Within r2SCAN+rVV10, an F atom (bonded to Hf) of intact adsorbed HfF4 on 4H-SiC(0001), with one OH on each top Si atom (coverage 1.02 per nm²) (remark: an idealized termination) is found to have a F–Hf bond length of 1.89 Å and a vertical distance above the highest heavy atom of the adsorbate-free surface of 3.6 Å.